Calculated properties

compound; symmetry; theory; theoretical smallest direct gap [eV]
S4SnZn2; No. 82; RS-DDH; 2.786